With PBEsol, we obtain for tetragonal PbTiO3 in P4mm a total energy with respect to the Pm-3m structure of -13.93 meV per atom.
Calculations on PbHfO3 in P4mm with HSEsol (remark: doubtful: it includes the strain energy of another functional's geometry) yield a total energy with respect to the Pm-3m structure of -39.08 meV per atom.
With LAK, we obtain for SrZrO3 in P4mm a total energy with respect to the Pm-3m structure of -2.47 meV per atom.
Calculations on PbZrO3 in Pnma with PBE yield a total energy with respect to the Pm-3m structure of -40.36 meV per atom.